First-principles data

We ran DFT-r2SCAN on LaZn2Sn2 (Cmcm) and found that its electronic DOS at the Fermi energy is 0.30 per eV per atom. We ran DFT-r2SCAN on HfNi5Sb (P4/mmm) and found that its electronic DOS at the Fermi energy is 0.49 per eV per atom. When La2ZnTe (Cmcm) is calculated with r²SCAN+rVV10, the electronic DOS at the Fermi energy is 0.65 per eV per atom. When La5Pt2Al3 (Cmcm) is calculated with DFT-r2SCAN, the electronic DOS at the Fermi energy is 0.80 per eV per atom. We ran DFT-r2SCAN on Y2CuIn3 (Cm) and found that its electronic DOS at the Fermi energy is 0.48 per eV per atom. We ran DFT-r2SCAN on Sc4Se5S (C2/m) and found that its electronic DOS at the Fermi energy is 0.038 per eV per atom. When La5NiPb3 (P63/mcm) is calculated with DFT-r2SCAN, the electronic DOS at the Fermi energy is 0.78 per eV per atom. We ran DFT-r2SCAN on BaPdPtSn2 (P4/nmm) and found that its electronic DOS at the Fermi energy is 0.51 per eV per atom. When Sc2Ni2Sn3 (Cmcm) is calculated with DFT-r2SCAN, the electronic DOS at the Fermi energy is 0.51 per eV per atom. When BaZr2As2O (P4/mmm) is calculated with DFT-r2SCAN, the electronic DOS at the Fermi energy is 0.41 per eV per atom. We ran DFT-r2SCAN on V3Cr3Sn2 (R32) and found that its electronic DOS at the Fermi energy is 0.34 per eV per atom. When NpTiS3 (Pnma) is calculated with DFT-r2SCAN, the electronic DOS at the Fermi energy is 0.27 per eV per atom.